Simulation summary

face-centered cubic Ar by HSE06+D3 (remark: doubtful: the result may have an error that comes from the set-up or the analysis) -> Hill-averaged Young's modulus 2.92 GPa, C11 4.92 GPa, C12 3.68 GPa; vs expt.: Young's modulus = 2.6 GPa (solid, 76.8 K, Hill average of single-crystal elastic constants), C11 = 4.24 GPa (fcc, 10 K), C12 = 1.49 GPa (fcc, single crystal, 82 K, Brillouin scattering)
V₆C₃B (R3) by PBEsol+DMFT -> largest long-lived d-shell local moment in the paramagnetic state 0.131 μB, maximum instantaneous local moment of a d shell 1.795 μB, quasiparticle mass renormalization 1.253